{"compound": "rhombohedral Ga1 N2 Y1", "space_group": "No. 166", "method": "DFT (LDA)", "min. optical phonon freq. at Γ (imag. as negative) [1/cm]": 94.45}
{"compound": "trigonal Ag2 C2 O6 Pb1", "space_group": "No. 147", "method": "r2SCAN+rVV10", "density [g/cm^3]": 5.835, "average nearest-neighbor distance [angstrom]": 1.583, "lattice parameter along the a axis [angstrom]": 5.473, "c lattice constant [angstrom]": 5.956, "average distance from the Pb site to its 6 nearest neighbors [angstrom]": 2.521}
{"compound": "monoclinic Hf1 K2 Li2 S4", "space_group": "No. 12", "method": "PET-OMAD-S+D3(BJ) (machine-learned potential)", "G_VRH [GPa]": 29.71, "VRH Young's modulus [GPa]": 73.03, "Voigt-Reuss-Hill Poisson ratio ν_VRH": 0.229, "polycrystalline longitudinal sound velocity [km/s]": 4.748, "transverse wave speed cT in a polycrystalline solid [km/s]": 2.815, "ΘD (elastic) [K]": 344.1}
{"compound": "Li3MgCd4", "space_group": "P-4m2", "method": "PET-OMAD-S (machine-learned potential)", "G_VRH [GPa]": 20.97, "VRH Young's modulus [GPa]": 54.49, "elastic modulus C11 [GPa]": 91.08, "elastic modulus C12 [GPa]": 3.06, "elastic modulus C13 [GPa]": 41.51, "elastic modulus C33 [GPa]": 52.61}
{"compound": "FeNi3B4", "space_group": "Pmm2", "method": "DFT (LDA)", "DOS within ~0.2 eV of EF [states/eV per atom]": 0.442, "spin polarization around the Fermi energy [%]": -16.52, "largest atomic spin magnetic moment [μ_B]": 0.753}
{"compound": "monoclinic Fe2 Mg3 Y4", "space_group": "No. 10", "method": "DFT (LDA)", "DOS within ~0.2 eV of EF [states/eV per atom]": 1.124, "spin polarization around the Fermi energy [%]": -24.93, "largest atomic spin magnetic moment [μ_B]": 1.450}
{"compound": "orthorhombic As1 Cu1 Se1", "space_group": "No. 60", "method": "PET-OMat-S (machine-learned potential)", "formation energy [eV per atom]": -0.12}
{"compound": "triclinic Al4 Br1 Cl1 I2 S4", "space_group": "No. 1", "method": "HSE06+D3", "remark": "doubtful", "me* [m_e]": 0.55}
{"compound": "Sc2MoO6", "space_group": "I-42m", "method": "DFT (r2SCAN)", "formation energy [eV per atom]": -3.07}
{"compound": "FeCu7", "space_group": "I4/mmm", "system": "on the lattice of FePd7", "method": "DFT (r2SCAN)", "theoretical electronic band gap [eV]": 0.00}
{"compound": "monoclinic Cd1 Cl2 Ge2 O2", "space_group": "No. 12", "method": "rev-vdW-DF2", "direction-averaged hole mass mh (harmonic mean) [m_e]": 1.877}
{"compound": "spinel cadmium indate", "space_group": "No. 227", "system": "at a pressure of 12 GPa", "method": "mTASK", "theoretical minimum vertical band gap [eV]": 2.962}